Calculated properties

Compound; Space group; System; Theory; Remark; Energy of dissociatively adsorbed H2 with adjacent fragments, using the r²SCAN functional [eV]
tetragonal SnMgK2O4; I-4; (100) slab; r2SCAN; on (100), next to K and O; 0.08
triclinic TaHf6ScGe16; P1; (1-10) slab; r2SCAN; on the HfTaGe6 side of (1−10), next to Hf and Ta; -0.45
Mg9PtAu6; Pm-3m; (110) surface; r2SCAN; on the Mg5PtAu2 side of (110), next to Pt; -0.62
orthorhombic Ir2CaNaO6; Pmmn; (001) slab; r2SCAN; on (001), next to O; -1.18
orthorhombic TaCa2Na3O6; Fddd; (103) slab; r2SCAN; on (103), nearest to Ca and O; -0.25
tetragonal SnZn3Cu2Ni2; P-4m2; (100) slab; r2SCAN; on the NiCuZn2 side of (100), next to Cu, Ni and Zn; -0.71
cubic RhYTe; F-43m; (110) slab; r2SCAN; on (110), next to Rh and Y; -1.11
Zr5Pd5Cu2Au8; P2/c; (010) surface; r2SCAN; on (010), nearest to Cu; -0.67
Sc5Ge2S3; C2/m; (010) surface; r2SCAN; on (010), next to Ge and Sc; 0.67
trigonal AlNiCoSi2; P3m1; (01-11) slab; r2SCAN; on the Si side of (01−11), next to Co and Si; -0.15
trigonal Cr5Mn2SbO12; P-3m1; (10-10) slab; r2SCAN; on (10−10), next to Mn and O; 0.21
orthorhombic BeMg9; Pmmn; (010) slab; r2SCAN; on (010), next to Be and Mg; -0.43
orthorhombic RuAsP; P212121; (102) slab; r2SCAN; on (102), nearest to P and Ru; -0.38
rock-salt CeC; -; (100) slab; r2SCAN; on (100), next to C; -1.30
cubic InSi23; Pm-3n; (111) slab; r2SCAN; on the Si side of (111), next to Si; -2.16
famatinite Cu3SbS4; I-42m; (102) slab; r2SCAN; on (102), next to S; -0.45
orthorhombic ZnCuNiLiSb2; I212121; (101) slab; r2SCAN; on (101), next to Ni and Zn; -0.05
orthorhombic ScSi; Pnma; (210) slab; r2SCAN; on (210), next to Sc and Si; -0.30
cubic ZrBaO3; Pm-3m; (110) slab; r2SCAN; on (110), nearest to O and Zr; -0.70
Mg3Ni2; P42/mnm; (101) surface; r2SCAN; on (101), next to Ni; -1.45
Ba2Ca2Cu3O8; I4/mmm; (001) surface; r2SCAN; on (001), next to O; -4.06
monoclinic Ca4TeO7; P21; (001) slab; r2SCAN; on (001), next to Ca and O; -0.70
tetragonal AlGa3Ni3; I41/acd; (101) slab; r2SCAN; on the Ni3Ga2Al2 side of (101), next to Al and Ni; -0.84
cubic Ga3Ni4Sb; Im-3m; (110) slab; r2SCAN; on the NiGa side of (110), next to Ga and Ni; -0.03